Simulation summary

Crystal & Symmetry & System & Theory & Result \\
\hline
orthorhombic La2SbTe2 & #72 & (130) surface plane & r²SCAN+rVV10 & surface energy 0.6 J/m2 \\
monoclinic Cd3TeO5 & #4 & - & r²SCAN+rVV10 & density 7.26 g/cm³; energy above competing phases 52 meV/atom; cohesive energy 3.57 eV/atom \\
rhombohedral Ni6MnFe2Si3O16 & #160 & - & HSE & volume 10 Å³/atom \\
monoclinic CoGaGe2 & #13 & - & r²SCAN & computed band gap 0.0 eV \\